Computed values

r2SCAN molecular dynamics gives one impact of a neutral 25 eV Ar atom on Si₀.₅Ge₀.₅(100)-(2×1):Cl surface with one Cl bonded to each dimer atom (perpendicular impact on a slab at 0 K, lateral offsets of 1.58 Å from Cl lying 1.9 Å above the uppermost host atom and 1.82 Å from Si lying 2.5 Å below it, depth positive below that atom) (remark: the total energy wasn't well conserved; one trajectory, not a mean) a kinetic energy of the projectile at t = 1.2 fs of 25.02 eV, a kinetic energy of the projectile at t = 7.1 fs of 24.97 eV, a kinetic energy of the projectile at t = 13 fs of 24.37 eV, a kinetic energy of the projectile at t = 19.1 fs of 21.72 eV, a kinetic energy of the projectile at t = 24.4 fs of 17.83 eV and a kinetic energy of the projectile at t = 25.8 fs of 16.92 eV.
r2SCAN molecular dynamics gives one impact of a neutral 15 eV Ar atom on fluorinated (-111)-oriented surface of monoclinic-phase HfO₂ with fluorine at 18.3 atoms per square nanometre (incident along the normal, aimed at a point 0.1 Å from the highest atom, which is F, on a line that passes 0.08 Å from F 1.8 Å above the top and 0.69 Å from Hf at the top, slab at 0 K, depths below the host's highest atom, negative above it) (remark: the total energy wasn't well conserved; one trajectory, not a mean) a kinetic energy of the projectile at t = 108.1 fs of 0.53 eV.
r2SCAN molecular dynamics gives one impact of a neutral 14.3 eV Xe atom on bare Pt(111) (incident at 45° from the normal, on a line that passes 1.30 Å from Pt at the top and 0.93 Å from Pt at the top, slab at 0 K, depths below the host's highest atom, negative above it) (remark: one trajectory, not a mean) a kinetic energy of the projectile at t = 89.9 fs of 7.62 eV, a kinetic energy of the projectile at t = 131.4 fs of 6.74 eV, a kinetic energy of the projectile at t = 171.6 fs of 7.54 eV, a kinetic energy of the projectile at t = 229.9 fs of 7.60 eV and a kinetic energy of the projectile at t = 268.9 fs of 7.54 eV.
r2SCAN molecular dynamics predicts that one impact of a neutral 15 eV Ar atom on rearranged form of amorphous SiO2 with F (normal incidence, impact parameters 0.56 Å to F (1.4 Å deep) and 0.92 Å to Si (2.3 Å deep), slab at 0 K, depth measured from the topmost host atom, positive inward) (remark: the total energy wasn't well conserved; one trajectory, not a mean; a learned potential made the glass) has a kinetic energy of the projectile at t = 1.3 fs of 15.02 eV, a kinetic energy of the projectile at t = 8.9 fs of 14.89 eV, a kinetic energy of the projectile at t = 16.7 fs of 13.15 eV, a kinetic energy of the projectile at t = 23.8 fs of 7.21 eV, a kinetic energy of the projectile at t = 27.8 fs of 4.19 eV and a kinetic energy of the projectile at t = 47.5 fs of 1.44 eV.
r2SCAN molecular dynamics gives one impact of a neutral 25 eV H atom on pristine copper (111) surface (0° off-normal, 0 K slab, initial line of flight 0.71 and 1.90 Å from two Cu atoms of the top layer, depth z positive into the slab from the outermost host atom) (remark: the total energy wasn't well conserved; one trajectory, not a mean; leaves out the loss to the electrons, which may be larger) a kinetic energy of the projectile at t = 5.7 fs of 25.51 eV, a kinetic energy of the projectile at t = 6.6 fs of 25.07 eV, a kinetic energy of the projectile at t = 12 fs of 25.34 eV, a kinetic energy of the projectile at t = 16.8 fs of 18.55 eV, a kinetic energy of the projectile at t = 21.7 fs of 18.97 eV and a kinetic energy of the projectile at t = 23.5 fs of 13.45 eV.
r2SCAN molecular dynamics gives one impact of a neutral 25 eV He atom on pristine tungsten (100) surface (0° off-normal, 0 K slab, initial line of flight 1.18 Å from W in the top layer and 1.37 Å from W at z = 1.5 Å, depth z positive into the slab from the outermost host atom) (remark: one trajectory, not a mean) a kinetic energy of the projectile at t = 12.3 fs of 18.65 eV, a kinetic energy of the projectile at t = 14.5 fs of 15.70 eV, a kinetic energy of the projectile at t = 24.7 fs of 15.39 eV, a kinetic energy of the projectile at t = 31.7 fs of 3.01 eV, a kinetic energy of the projectile at t = 33.1 fs of 10.40 eV and a kinetic energy of the projectile at t = 45.1 fs of 19.58 eV.
r2SCAN molecular dynamics predicts that one impact of a neutral 25 eV Ar atom on F-modified Si(100) (13.5 F nm⁻² added to the bare p(2×2) buckled-dimer reconstruction) (incident along the normal, aimed at a point 0.1 Å from the middle of the widest gap between the top atoms, on a line that passes 1.44 Å from F 0.5 Å below the top and 0.89 Å from Si 3.5 Å below the top, slab at 0 K, depths below the host's highest atom, negative above it) (remark: one trajectory, not a mean) has a kinetic energy of the projectile at t = 672.5 fs of 0.54 eV.
r2SCAN molecular dynamics gives one impact of a neutral 50 eV Ar atom on reorganized amorphous Si₃N₄ network with fluorine and NH present (incident along the normal, on a line that passes 1.77 Å from H 0.7 Å above the top and 1.30 Å from N at the top, slab at 0 K, at the moment of the greatest force on the projectile) (remark: the total energy wasn't well conserved; one trajectory, not a mean; a learned potential made the glass) a projectile KE of 14.58 eV.
r2SCAN molecular dynamics predicts that one impact of a neutral 15 eV Ar atom on pristine molybdenum (110) surface (at normal incidence, aiming point 0.1 Å from the highest Mo atom, line of incidence 0.10 Å from surface Mo and 1.47 Å from Mo at a depth of 2.1 Å, substrate at 0 K, depths relative to the highest substrate atom, positive into the substrate) (remark: one trajectory, not a mean) has a kinetic energy of the projectile at t = 69.6 fs of 4.38 eV and a kinetic energy of the projectile at t = 83.6 fs of 4.46 eV.
r2SCAN molecular dynamics predicts that one impact of a neutral 5 eV Ar atom on graphite(0001) (incident at 60° from the normal, on a line that passes 1.79 Å from C at the top and 1.37 Å from C at the top, slab at 0 K, depths below the host's highest atom, negative above it) (remark: the total energy wasn't well conserved; one trajectory, not a mean) has a kinetic energy of the projectile at t = 72.8 fs of 3.54 eV, a kinetic energy of the projectile at t = 88.4 fs of 3.64 eV, a kinetic energy of the projectile at t = 119.6 fs of 3.79 eV, a kinetic energy of the projectile at t = 135.2 fs of 3.82 eV, a kinetic energy of the projectile at t = 150.7 fs of 3.84 eV and a kinetic energy of the projectile at t = 181.9 fs of 3.84 eV.
r2SCAN molecular dynamics predicts that one impact of a neutral 5 eV H atom on single layer of MoS₂ (0° off-normal, 0 K slab, initial line of flight 1.44 and 1.89 Å from two S atoms of the top layer, depth z positive into the slab from the outermost host atom) (remark: one trajectory, not a mean) has a kinetic energy of the projectile at t = 12.7 fs of 4.52 eV, a kinetic energy of the projectile at t = 16.8 fs of 4.77 eV, a kinetic energy of the projectile at t = 21.1 fs of 4.83 eV, a kinetic energy of the projectile at t = 27.1 fs of 4.91 eV and a kinetic energy of the projectile at t = 31.2 fs of 4.86 eV.
r2SCAN molecular dynamics predicts that one impact of a neutral 35 eV Ar atom on pristine ruthenium (0001) surface (normally incident on a substrate at 0 K, aimed 0.1 Å off the center of the widest hollow among the outermost atoms, along a line 1.46 and 1.58 Å from two top-layer ruthenium atoms, depths from the outermost substrate atom, negative on the vacuum side) (remark: one trajectory, not a mean) has a kinetic energy of the projectile at t = 1 fs of 35.04 eV, a kinetic energy of the projectile at t = 6 fs of 34.98 eV, a kinetic energy of the projectile at t = 11 fs of 34.62 eV, a kinetic energy of the projectile at t = 16.1 fs of 33.19 eV, a kinetic energy of the projectile at t = 21.3 fs of 28.23 eV and a kinetic energy of the projectile at t = 27.5 fs of 14.88 eV.